At the r²SCAN level, Zr5Si4 (R-3m) shows a cell volume per atom of 20.3 Å³/atom.

According to MACE-MPA-0 (machine-learned potential), monoclinic Fe3PdTe8 (C2/m) has a lowest zone-centre optic mode frequency (negative when imaginary) of 45.05 cm^-1.

According to r²SCAN, monoclinic Ag3VF7 (Cm) (keeping the Ag3MnF7 lattice) has a maximum site-projected spin moment of 0.868 μ_B.

According to PET-OMat-S (machine-learned potential), tetragonal MnFe5Pd2 (I4/mmm) has a lowest zone-centre optic mode frequency (negative when imaginary) of 61.84 cm^-1.

At the SCAN+rVV10 level, cubic SrZnYTaO6 (F-43m) shows an average electron effective mass of 0.75 m₀.

At the HSE level, monoclinic Mg2SiO4 (C2/m) shows an onset of the high-absorption region (α ≥ 10/μm) of 7.410 eV, a 589 nm reflectivity of 6.577 %, a refractive index n (λ = 589 nm) of 1.690, a 589 nm extinction coefficient of 0.000, a refractive index n (λ = 193 nm) of 1.921 and a 193 nm extinction coefficient of 0.040. When Mg2SiO4 (forsterite) is measured, the refractive index is 1.67 (at 589 nm, single value for birefringent crystal).

At the HSE level, trigonal AgAuNiIn (P3m1) shows a cell volume per atom of 17.1 Å³/atom.

According to HSE, InGa3P3As (R3m) (remark: doubtful: it includes the strain energy of another functional's geometry) has a formation energy per atom of -0.41 eV per atom.

At the r²SCAN level, monoclinic CsZn2I5 (C2) shows an average electron effective mass of 0.40 m₀.

At the r²SCAN+D3(BJ) level, monoclinic MgAl2Nb6C3 (Cm) (Cm ordered phase, 33% dissimilar pairs) shows a DOS within ~0.4 eV of E_F of 0.389 states/eV per atom and an energy relative to the Cm ordering with 67% unlike pairs of 6.112 meV atom⁻¹.

At the GGA-PBEsol level, hexagonal Ru9Al (P-6m2) shows a calculated bandgap energy of 0.00 eV.

According to MS2, orthorhombic In3SiSn4 (Cmmm) (remark: doubtful: the k-mesh, or the interpolation on it, may be too coarse) has a DOS within ~0.2 eV of E_F of 0.438 states/eV per atom.

At the OFR2 level, SrCd6Zn4 (P-6m2) shows a calculated bandgap energy of 0.00 eV.

At the r²SCAN level, tetragonal ordered Zr0.5Ti0.5SnSe (P4mm) (at 3 gigapascals) shows a volume change of -2.844 %.

According to PBE0, trigonal LaOsSbO6 (P312) has a net spin moment of 0.22 μB per atom.

At the HSE level, trigonal RbCrVCl6 (P-31c) shows a maximum site-projected spin moment of 2.866 μ_B.

According to r²SCAN, tetragonal ordered MgHf0.5Zr0.5RhGa (P-4m2) (P-4m2 ordered phase, 33% dissimilar pairs) (remark: doubtful) has an energy relative to the P-4m2 ordering with 100% unlike pairs of 24.87 meV atom⁻¹.

At the MACE-MPA-0 (machine-learned potential) level, CrPd2Au6 (C2/m) shows a G_Hill of 35.80 GPa, a Young's modulus (Voigt–Reuss–Hill average) of 98.97 GPa, a VRH Poisson's ratio of 0.382, a longitudinal sound speed in the polycrystalline material of 3.471 km s⁻¹, a transverse wave speed c_T in a polycrystalline solid of 1.517 km s⁻¹ and a Debye temperature from elastic constants of 197.7 K.

According to r²SCAN, tetragonal MgTe (P4_2/mnm) has a median ħω of optical transitions of 5.649 eV.

At the HSE level, orthorhombic Hf2TiNi4Ge4 (Immm) (-0.8% axial strain in the [010] direction) shows a DOS within ~0.4 eV of E_F of 0.265 states/eV per atom, a total energy per atom referenced to zero strain of 0.583 meV atom⁻¹ and a uniaxial stress σ (positive in tension) of -1.641 GPa.

At the MACE-MPA-0 (machine-learned potential) level, monoclinic Cu2Co2TeO6 (C2/m) shows a lowest zone-centre optic mode frequency (negative when imaginary) of 49.42 cm^-1.

According to B3PW91, trigonal RbTlAg2Te2 (P-3m1) has a calculated bandgap energy of 1.47 eV.

According to r²SCAN, Ca3Sn2GeF18 (R32) (on the lattice of Sr3Sn2GeF18) has a median ħω of optical transitions of 13.94 eV.

According to GGA-PBEsol, cubic CaIn5O8 (F-43m) (at 10 gigapascals) has a cell volume per atom of 13.4 Å³/atom.